Computed values

Calculations on SrVNO$_{2}$ (P4mm) with HSE06 yield a ΔH$_{f}$ of -2.21 eV/atom.